| Formula | Space group | Case | Functional | Remark | Result |
|---|---|---|---|---|---|
| holmium-doped Hf0.5Zr0.5O2 in the polar Pca2_1 phase, Ho on 12.5% of cation sites with compensating V_O on 3.12% of O sites | - | stress-free, one quasi-random Hf14Zr14Ho4O62 cell | DFT (PBEsol) | not checked against measurements | mean electronic dielectric constant 5.15 |
| wurtzite AlN | P63mc, No. 186 | magnesium replacing aluminum next to a missing aluminum atom, charge -1, spin 3/2, about Cs symmetry, nucleus: Al with 4 N at 1.86 to 1.89 Å, 5.01 Å from the atom with the most spin, mean of 2 alike | r2SCAN on HSE06 geometries | - | ²⁷Al C_Q -2.85 MHz; atomic spin population (Voronoi partitioning) -0.002 electrons |
| gallium zinc oxide (amorphous, 5 Ga per 1 Zn) | - | O atom (bonded to 3 Ga and 1 Zn; to 3 Ga without the defect; 2.70 Å from the defect) at an O vacancy holding one H (charge -1; as H on metal; the missing O was bonded to 2 Ga and 1 Zn; nearest metals Ga at 1.4 Å, Ga at 1.8 Å, Zn at 2.8 Å, Ga at 3.2 Å and Ga at 3.3 Å) | HSE06 on r2SCAN geometries | such values missed their lab check; a learned potential made the glass; metals trap two of the electrons | oxygen-17 quadrupolar coupling C_Q -2.26 MHz |
| rearranged form of amorphous HfO2 with F, then modified (O replaced by 2 F: 0.8 per nm²) | - | recoil ejection of HfF from the surface, kick along the outward normal to the group HfF as a whole, which has 2 Hf-O and 5 Hf-F bonds to the surface and whose Hf lies 1.77 Å below the highest atom, 1.19 nm² cell at 0 K, one trajectory after a recoil of 16.41 eV, the departing fragment being the kicked atoms with any ligands that hung on them, less any that have broken away | r2SCAN molecular dynamics | may be off, as the trajectory didn't conserve energy well; a learned potential made the glass | maximum restoring force on the departing fragment 6.87 eV/Å; fragment rise at F_max 1.18 Å |